Computed values

reaction Ti(CH3CH(CH2)CH3)(N(CH3)2)2Cl* → Ti(N(CH3)2)2Cl* + CH3CH(CH2)CH3* on Al-terminated γ-TiAl(110) by rev-vdW-DF2 (remark: the program warned about an electronic state) -> Ti-C distance in the transition state (breaking bond) 4.01 Å, magnitude of the transition state's imaginary frequency (rigid slab) 22 cm-1, net Bader charge on the adsorbate in the transition state -1.96 e, zero-point correction to the forward barrier -0.06 eV
reaction Ti(CH3C(CH2)CH3)(N(CH3)2)2Cl* → Ti(N(CH3)2)2Cl* + CH3C(CH2)CH3* on Al-terminated Al3Ti(110) by rev-vdW-DF2 -> Ti-C distance in the transition state (breaking bond) 4.08 Å, magnitude of the transition state's imaginary frequency (rigid slab) 67 cm-1, net Bader charge on the adsorbate in the transition state -2.17 e, zero-point correction to the forward barrier -0.05 eV